Ti2GeH (space group I4/mcm) was studied in r²SCAN, where its magnetic moment per atom equals 0.00 μB/atom.

Zn2Au (space group I4/mmm) was studied in r²SCAN, where its magnetic moment per atom equals 0.00 μB/atom.